Calculated properties

With ωB97M-V//PBE0-D3(BJ), we obtain for the gas-phase reaction PH2(NH2) → PH + NH3 (remark: not checked against measurements) a ΔH_298K for the reaction of 202.8 kJ mol⁻¹, a Gibbs energy change on reaction at 298 K and 1 bar of 164 kJ mol⁻¹, a Gibbs energy change on reaction at 500 K and 1 bar of 138 kJ mol⁻¹ and a Gibbs energy change on reaction at 700 K and 1 bar of 112 kJ mol⁻¹.
With HSE06 on r2SCAN geometries, we obtain for a Ga atom (bonded to 4 O and 1 H; to 5 O without the defect; 1.72 Å from the defect) at an O vacancy holding one H (charge -1; as H on metal; the missing O was bonded to 1 In, 1 Ga and 1 Zn; nearest metals Zn at 1.5 Å, Ga at 2.0 Å, In at 2.8 Å, In at 3.2 Å and Ga at 3.3 Å) in amorphous InGaZnO4 (cooled at 270 K/ps) (remark: such values missed their lab check; a learned potential made the glass; it may ionize in a larger cell; metals trap two of the electrons, and in HSE06 such forms are almost never as stable as charge +1) a ⁷¹Ga quadrupolar coupling constant C_Q of 9.8 MHz.